First-principles data

| formula | symmetry | method | remark | result |
|---|---|---|---|---|
| Pm-3m FeCo(110) on R-3m Ba3As2O8(01-12) | - | r2SCAN+rVV10 with HSE06 band edges | this method failed a lab check: a barrier's change between two metals on one substrate | Schottky barrier height for electrons 2.09 eV; Schottky barrier height for holes 4.18 eV |
| Nb2AlC(0001) (P6_3/mmc)/ScF3(110) (Pm-3m) interface | - | r2SCAN+rVV10 | this method failed a lab check: work of separation | interface separation energy 1.16 J/m2 |
| Sc5Ti3Mo2B14C3 | P3m1 | DFT-r2SCAN | - | magnetization M 0.00 μ_B/atom |
| LiF(100) (Fm-3m) on top of SiC(100) (F-43m) | - | r2SCAN+rVV10 with HSE06 band edges | - | valence band offset Ev(LiF) − Ev(SiC) -5.97 eV; conduction band offset Ec(LiF) − Ec(SiC) 3.65 eV |
| La(0001) (P6_3/mmc)/AlGaN2(110) (Pmc2_1) [wurtzite (10-10)] interface, fit 2 | - | r2SCAN+rVV10 | this method failed a lab check: work of separation | interface separation energy 2.54 J/m2 |
| Ag(100) (Fm-3m)/BeTe(100) (F-43m) interface, fit 2 | - | r2SCAN+rVV10 | this method failed a lab check: work of separation | interface separation energy 1.09 J/m2 |
| In(101) (I4/mmm)/ZnCr2O4(111) (Fd-3m) | - | r2SCAN+rVV10 with HSE06 band edges | this method failed a lab check: a barrier's change between two metals on one substrate | Schottky barrier height for electrons 2.02 eV; Schottky barrier height for holes 2.24 eV |
| Os(0001)/TaN(10−10) (tungsten carbide type) interface | - | r2SCAN+rVV10 | - | work of interfacial separation per unit area 3.20 J/m2; adhesion energy Wad (capped at twice the metal's surface energy) 3.20 J/m2; Young contact angle θY 97.0 deg; interfacial separation 1.90 Å |
| MgBr2(0001) (P-3m1) on top of Tm2O2S(0001) (P-3m1), fit 2 | - | r2SCAN+rVV10 with HSE06 band edges | 4f levels left out | valence band offset Ev(MgBr2) − Ev(Tm2O2S) -2.03 eV; conduction band offset Ec(MgBr2) − Ec(Tm2O2S) -0.705 eV |
| PrMg(100) (Pm-3m)/SrO(100) (Fm-3m) interface | - | r2SCAN+rVV10 | this method failed a lab check: work of separation | interface separation energy 0.826 J/m2 |
| LaRu2(100) (Fd-3m)/As2O5(100) (P2_12_12_1) interface | - | r2SCAN+rVV10 | - | shortest interatomic distance across the interface 2.26 Å; dipole potential step across the interface -3.82 eV |
| NaBr(100) (Fm-3m) on top of ZnSb(010) (Pbca) | - | r2SCAN+rVV10 with HSE06 band edges | - | valence band offset Ev(NaBr) − Ev(ZnSb) -3.05 eV; conduction band offset Ec(NaBr) − Ec(ZnSb) 1.62 eV |